Calculated properties

IrTaSe4 (Cm) by r²SCAN+rVV10 -> conduction-band mass along the layers 0.41 m0, density of states effective mass for electrons 1.1 m0, electron effective density of states (Nc) at room temperature 2.8e+19 cm^-3, energy offset of the second conduction band from the first 1.00 eV, effective mass (holes) 1.2 m0, effective mass of holes within the layers 1.5 m0
C14H24N6Rb2 (P-1) by r²SCAN+rVV10 -> conduction-band mass along the layers 30 m0, density of states effective mass for electrons 13 m0, electron effective density of states (Nc) at room temperature 1.2e+21 cm^-3, energy offset of the second conduction band from the first 0.40 eV, effective mass (holes) 2.4 m0, effective mass of holes within the layers 5.7 m0
PdAgCl4 (P-1) by r²SCAN+rVV10 -> conduction-band mass along the layers 4.2 m0, density of states effective mass for electrons 8.6 m0, electron effective density of states (Nc) at room temperature 6.3e+20 cm^-3, ΔE to next CB (same spin) 0.00 eV, effective mass (holes) 5.0 m0, effective mass of holes within the layers 3.6 m0
WCoTeO6 (P21212) by r²SCAN+U+rVV10 -> conduction-band mass along the layers 1.1 m0, density of states effective mass for electrons 3.5 m0, electron effective density of states (Nc) at room temperature 1.6e+20 cm^-3, ΔE to next CB (same spin) 0.00 eV, effective mass (holes) 4.3 m0, effective mass of holes within the layers 3.0 m0
Tl2KPO4 (Pmn21) by r²SCAN+rVV10 -> conduction-band mass along the layers 0.44 m0, density of states effective mass for electrons 0.62 m0, electron effective density of states (Nc) at room temperature 1.2e+19 cm^-3, energy offset of the second conduction band from the first 1.27 eV, effective mass (holes) 0.68 m0, effective mass of holes within the layers 0.50 m0
PdGeS3 (Cmc21) by r²SCAN+rVV10 -> conduction-band mass along the layers 1.1 m0, density of states effective mass for electrons 5.2 m0, electron effective density of states (Nc) at room temperature 3e+20 cm^-3, energy offset of the second conduction band from the first 0.00 eV, effective mass (holes) 1.3 m0, effective mass of holes within the layers 1.9 m0
Li2Mg[B6O7(OH)6]2·2H2O (P-1) by r²SCAN+rVV10 -> conduction-band mass along the layers 0.59 m0, density of states effective mass for electrons 0.59 m0, electron effective density of states (Nc) at room temperature 1.1e+19 cm^-3, energy offset of the second conduction band from the first 1.60 eV, effective mass (holes) 27 m0, effective mass of holes within the layers 23 m0
YBr2Cl (C2/m) by r²SCAN+rVV10 -> conduction-band mass along the layers 1.4 m0, density of states effective mass for electrons 2.9 m0, electron effective density of states (Nc) at room temperature 1.2e+20 cm^-3, energy offset of the second conduction band from the first 0.04 eV, effective mass (holes) 1.9 m0, effective mass of holes within the layers 2.6 m0